Simulation summary

Compound  Space group  System  Functional  Remark  Result
defective SrTiO₃ (perovskite, 8 f.u. cell, 1 Ti vacancy + 2 O vacancies)  -  lowest-energy config. found, stress σ = 0, s.g. P1  r²SCAN+rVV10  not checked against measurements  average length of the bonds to strontium 2.722 angstrom; min. Sr bond length 2.557 angstrom; effective coordination number (ECoN) of Sr 10.3; greatest distance of any Sr atom from its ideal site 0.23 angstrom; average length of the bonds to titanium 1.924 angstrom; min. Ti bond length 1.717 angstrom
one W atom replacing one Si atom 0.5 Å under the Si-terminated (112) face of MoSi₂ in its tetragonal form  -  -  rev-vdW-DF2  this method missed its lab check on pure metals; metastable, as a structure with a displaced host atom lies lower  reaction energy ΔE for host + W(s) → W-substituted host + Si(s) 2.45 eV; segregation energy E_seg with respect to the same type of site at a depth of 4.4 Å (negative if this site is favoured) -0.02 eV
bare Co(0001)  -  bis(ethylcyclopentadienyl)ruthenium adsorbed on a full inhibitor layer of (dimethylamino)trimethylsilane (bound by SiMe3(NMe2) → SiC5H14N* + ½ H2; 2.0 per nm²), less one molecule per cell,, 1.47 nm² cell  optB88-vdW//r²SCAN+rVV10  not checked against measurements  energy change on adsorption of the intact molecule (negative if bound) -1.50 eV
antipolar orthorhombic Pbca HfO₂ with a samarium cation fraction of 12.5% and a compensating oxygen-vacancy concentration of 3.12% of O sites  -  cell and ions relaxed to zero stress, single Hf₂₈Sm₄O₆₂ SQS cell  DFT-LDA  not checked against measurements  min(a_pc, b_pc, c_pc) 5.031 angstrom; intermediate pseudocubic lattice parameter 5.079 angstrom; longest pseudocubic axis 5.167 angstrom
Ti  P63/mmc  randomly placed interstitial H atoms, 6.2 per 100 lattice sites, atoms at rest, averaged over directions  r²SCAN + Kubo-Greenwood on PBEsol geometries  not checked against measurements; the extrapolation to zero broadening is over 20% unsure; may be somewhat high, as the method gives the perfect crystal a resistivity too  ρ_0 26.2 uOhm cm; ratio of residual resistivity ρ_0 to defect content 4.2 μΩ cm per % of sites
NH₃* + I* → NH₂* + HI* step on the (111) surface of Rh  -  -  RPBE//rev-vdW-DF2  only an estimate, as no saddle converged  E_TS − E_IS, with the reactants adsorbed separately as the initial state 2.66 eV
bond scission of adsorbed CHOH that gives CH* and OH* on Si-terminated C54-type TiSi₂(111)  -  -  r²SCAN+rVV10//rev-vdW-DF2  not checked against measurements  energy change of the surface reaction, each species adsorbed on its own -1.70 eV
gaseous AlMe3(PMe3)  -  name: trimethyl(trimethylphosphine)aluminium  ωB97M-V//ωB97X-D3(BJ)  not checked against measurements  vertical ionization energy 8.77 eV; adiabatic ionisation energy 7.73 eV